monoclinic Y3Te2S2 [C2/m] was studied in DFT (LDA), where its density of states within about 0.2 eV of the Fermi energy equals 0.382 states/eV per atom.
Within vdW-DF-cx, B2Al3N3P2 [R3m] is found to have a density of states within about 0.2 eV of the Fermi energy of 0.111 states/eV per atom.
Within rSCAN, tetragonal MoCuAl2 [P4/mmm] (+2.4% biaxial strain in the (100) plane, other dimensions held) is found to have a density of states within about 0.2 eV of the Fermi energy of 0.674 states/eV per atom, a Fermi velocity averaged over the Fermi surface of 3.191 10⁵ m/s, a strain energy per atom of 16.49 meV atom⁻¹ and an average in-plane stress (σxx + σyy)/2 (tensile > 0) of 7.534 GPa.
Within DFT-PBEsol, rhombohedral La2Pt [R-3m] is found to have a density of states within about 0.2 eV of the Fermi energy of 1.174 states/eV per atom and a Fermi velocity averaged over the Fermi surface of 3.558 10⁵ m/s.
corundum-type V2O3 [R-3c] (-0.5% biaxial strain in the (11-20) plane) was studied in DFT (LDA), where its density of states within about 0.2 eV of the Fermi energy equals 0.683 states/eV per atom, its spin polarisation near the Fermi level equals 57.26 % and its largest on-site spin moment equals 0.933 μB. Measurements on unstrained V2O3 (R-3c) find an ordered moment of 1.2 μB (for V).
monoclinic Sn2Pb2HgTe5 [Cm] was studied in DFT-r2SCAN, where its density of states within about 0.2 eV of the Fermi energy equals 0.073 states/eV per atom.
Within PBEsol+SOC, orthorhombic Hf2CoAl3 [Cmmm] (on the lattice of Ti2CoAl3) is found to have a density of states within about 0.2 eV of the Fermi energy of 0.719 states/eV per atom.
hexagonal ZrNbGe2 [P-6m2] (at 5 GPa) was studied in DFT (LDA), where its density of states within about 0.2 eV of the Fermi energy equals 0.509 states/eV per atom and its Fermi velocity averaged over the Fermi surface equals 5.301 10⁵ m/s.
Pd2CoNiGe2 [P-4m2] was studied in DFT-HSE06, where its density of states within about 0.2 eV of the Fermi energy equals 0.257 states/eV per atom.
ZrNi2As2 [I4/mmm] (on the lattice of ZrNi2P2) was studied in MS-PBEl, where its density of states within about 0.2 eV of the Fermi energy equals 0.378 states/eV per atom.
Within DFT (LDA), tetragonal CaV2O6 [P4/mmm] is found to have a density of states within about 0.2 eV of the Fermi energy of 0.143 states/eV per atom.
tetragonal Pt4NiCu5 [P4/mmm] (+2% biaxial strain in the (001) plane) was studied in TM (remark: doubtful), where its density of states within about 0.2 eV of the Fermi energy equals 1.039 states/eV per atom, its spin polarisation near the Fermi level equals -23.16 % and its largest on-site spin moment equals 0.294 μB.
Within AM05, tetragonal Ba2TiNbO6 [P4/mmm] (+1.12% shear strain between [100] and [001]) is found to have a density of states within about 0.2 eV of the Fermi energy of 0.202 states/eV per atom, a strain energy per atom of 0.529 meV atom⁻¹ and a shear stress of 1.166 GPa.
Within DFT-r2SCAN, PtNi2Cu3 [Amm2] (+3.38% shear strain between [001] and [100]) is found to have a density of states within about 0.2 eV of the Fermi energy of 0.655 states/eV per atom, a strain energy per atom of 1.660 meV atom⁻¹ and a shear stress of 1.300 GPa.
Within DFT-r2SCAN, GeSe [P63/mmc] (at 2 GPa) is found to have a density of states within about 0.2 eV of the Fermi energy of 0.139 states/eV per atom and a Fermi velocity averaged over the Fermi surface of 6.335 10⁵ m/s.
rhombohedral CuB2SiO6 [R-3] was studied in DFT-PBEsol, where its density of states within about 0.2 eV of the Fermi energy equals 0.487 states/eV per atom, its spin polarisation near the Fermi level equals -100 % and its largest on-site spin moment equals 0.662 μB.